DFT results

Re/InAs(110) metal-semiconductor junction
functional: r2SCAN with HSE06 band edges
remark: this method failed a lab check: a barrier's change between two contacts on one III–V crystal; this method failed a lab check: a barrier's change between two nitrides or other such compounds on Si or Ge
n-type barrier height: -0.61 eV
p-type barrier height: 0.86 eV

Zn(0001)–HfO2(001) (tetragonal zirconia type) interface
functional: r2SCAN+rVV10 with HSE06 band edges
n-type barrier height: 1.28 eV

film of rhombohedral Bi(01-12) on tetragonal BaZrN2(001)
functional: r2SCAN+rVV10 with HSE06 band edges
remark: this method failed a lab check: a barrier's change between two metals on one substrate
n-type barrier height: 1.44 eV
p-type barrier height: 0.55 eV

film of tetragonal Hf3Ge(100) on hexagonal ZnO(11-20)
functional: r2SCAN+rVV10 with HSE06 band edges
remark: this method failed a lab check: a barrier's change between two metals on one substrate
n-type barrier height: 0.02 eV
p-type barrier height: 2.50 eV

Sc(0001)–rock salt-structured LiF(001) interface
functional: r2SCAN+rVV10 with HSE06 band edges
n-type barrier height: 4.01 eV

film of cubic TiRu(110) on cubic InP(110)
functional: r2SCAN+rVV10 with HSE06 band edges
remark: this method failed a lab check: a barrier's change between two metals on one substrate
n-type barrier height: -0.03 eV
p-type barrier height: 1.41 eV

VB on 6H-SiC(0001)
functional: r2SCAN with HSE06 band edges
remark: this method failed its lab check
n-type barrier height: 1.08 eV
p-type barrier height: 1.83 eV

Bi(0001)–B-type pentoxide-structured Ta2O5(100) interface
functional: r2SCAN+rVV10 with HSE06 band edges
n-type barrier height: 0.57 eV

film of cubic Al(100) on cubic CoO(100)
functional: r2SCAN+rVV10 with HSE06 band edges
remark: this method failed a lab check: a barrier's change between two metals on one substrate
n-type barrier height: 2.07 eV
p-type barrier height: 1.54 eV

film of cubic Ti3AlC(100) on hexagonal Si3N4(10-10)
functional: r2SCAN+rVV10 with HSE06 band edges
remark: this method failed a lab check: a barrier's change between two metals on one substrate
n-type barrier height: 3.24 eV
p-type barrier height: 2.55 eV

film of tetragonal CuAl2(101) on monoclinic MgWO4(010)
functional: r2SCAN+rVV10 with HSE06 band edges
remark: this method failed a lab check: a barrier's change between two metals on one substrate
n-type barrier height: 0.33 eV
p-type barrier height: 4.48 eV

film of cubic PrMg(110) on orthorhombic GeSe(001)
functional: r2SCAN+rVV10 with HSE06 band edges
remark: this method failed a lab check: a barrier's change between two metals on one substrate; 4f levels left out
n-type barrier height: 0.84 eV
p-type barrier height: 0.49 eV

Pt2Si/Si(001) metal-semiconductor junction, with interfacial P
functional: r2SCAN with HSE06 band edges
remark: this method failed its lab check
n-type barrier height: 0.40 eV
p-type barrier height: 0.72 eV

Ir(111)–rhombohedral oxyfluoride-structured YOF(0001) interface
functional: r2SCAN+rVV10 with HSE06 band edges
n-type barrier height: 3.85 eV

Pt(001)–wurtzite-structured AlN(10−10) interface
functional: r2SCAN+rVV10 with HSE06 band edges
n-type barrier height: 3.65 eV
experiment: Pt on AlN: Schottky barrier for electrons 0.9 eV (film, 293 K, apparent barrier, ideality factor 5.5, inhomogeneous interface, 2 nm GaN cap, Si-doped, I-V)

selenium substituting for nitrogen at the Pd(001)/GaN(0001) interface, 1.42 x 10^14 cm^-2
functional: r2SCAN
remark: the cell has a built-in field; a lone dopant may differ; an idealized interface; this method failed its lab check on Si and Ge
electron Schottky barrier height: 1.16 eV
Schottky barrier height for holes: 1.19 eV

Re on ZnS(110)
functional: r2SCAN with HSE06 band edges
remark: this method failed a lab check: a barrier's change between two contacts on one III–V crystal; this method failed a lab check: a barrier's change between two nitrides or other such compounds on Si or Ge
n-type barrier height: 1.29 eV
p-type barrier height: 2.07 eV

film of hexagonal TaSi2(10-11) on tetragonal Ga2Te5(100)
functional: r2SCAN+rVV10 with HSE06 band edges
remark: this method failed a lab check: a barrier's change between two metals on one substrate
n-type barrier height: 0.90 eV
p-type barrier height: 0.59 eV

Pt-for-Co substitution at the CoSi2/Si interface, CoSi2(110) ∥ Si(110), 1.59 x 10^14 cm^-2
functional: r2SCAN
remark: an idealized interface; this method failed its lab check
electron Schottky barrier height: 0.32 eV
Schottky barrier height for holes: 0.46 eV

P4/mmm MnIr(101) on Pnma BeAl2O4(100)
functional: r2SCAN+rVV10 with HSE06 band edges
remark: this method failed a lab check: a barrier's change between two metals on one substrate
n-type barrier height: 5.20 eV
p-type barrier height: 3.20 eV

I41md NbAs(103) on P63/mmc Mg3BN3(10-10)
functional: r2SCAN+rVV10 with HSE06 band edges
remark: this method failed a lab check: a barrier's change between two metals on one substrate
n-type barrier height: 1.26 eV
p-type barrier height: 1.31 eV

Fm-3m TaC(100) on Fm-3m LuN(100)
functional: r2SCAN+rVV10 with HSE06 band edges
remark: this method failed a lab check: a barrier's change between two metals on one substrate
n-type barrier height: -0.07 eV
p-type barrier height: 1.14 eV

Ir(111)–Ca-terminated orthorhombic perovskite-structured CaSnO3(010) interface
functional: r2SCAN+rVV10 with HSE06 band edges
n-type barrier height: 0.88 eV

Ni2Si/Si(001) metal-semiconductor junction, with interfacial N
functional: r2SCAN with HSE06 band edges
remark: this method failed its lab check
n-type barrier height: 0.60 eV
p-type barrier height: 0.51 eV